Calculated properties

compound, symmetry, case, functional, result
C5 Si4 Zr1, I4̄, -, GGA-PBEsol, total (electronic + ionic) dielectric constant 15.3
Ti6SiSb, P-6m2, at 7.5 GPa, GGA-PBE, volume per atom 15.9 Å³ per atom
Bi2 Mg1 Se4, -, "two-dimensional crystal, fixed MgIn₂Se₄ cell", WC, ionization potential (IP) 4.93 eV
InGaO₃ II, -, "[0001] axis strained by +3%, remaining dimensions unchanged", r2SCAN+rVV10, electron effective mass m* 0.20 m_e